Computed values

La2Fe2Si2N (space group C2/m) by DFT (r2SCAN) => shear modulus 50 GPa, Young's modulus 126 GPa
InIr2Sb (space group P-6m2, no. 187) by DFT (r2SCAN) => shear modulus 57 GPa, Young's modulus 153 GPa
Cu2IrO5 (space group C2/c, no. 15) by DFT (r2SCAN) => shear modulus 59 GPa, Young's modulus 157 GPa
CPTa2 (space group P63/mmc, no. 194) by DFT (r2SCAN) => shear modulus 154 GPa, Young's modulus 383 GPa
AlC2P (space group I-42d) by DFT (r2SCAN) => shear modulus 172 GPa, Young's modulus 406 GPa
CaO4Pt2 (space group P42/mmc, no. 131) by DFT (r2SCAN) => shear modulus 45 GPa, Young's modulus 117 GPa
LaNb3O8 (space group Amm2, no. 38) by DFT (r2SCAN) => shear modulus 75 GPa, Young's modulus 199 GPa
B4Mg3O (space group R-3m, no. 166) by DFT (r2SCAN) => shear modulus 123 GPa, Young's modulus 292 GPa
AsCdGaSe (space group R3m, no. 160) by r²SCAN+rVV10 => shear modulus 28 GPa, Young's modulus 74 GPa
Ni3Ge (space group Pmmn) by DFT (r2SCAN) => shear modulus 53 GPa, Young's modulus 148 GPa
Ni3O16Zn10 (space group C2/m, no. 12) by DFT (r2SCAN) => shear modulus 64 GPa, Young's modulus 168 GPa
BaAl2Sb4 (space group C2/m) by r²SCAN+rVV10 => shear modulus 17 GPa, Young's modulus 41 GPa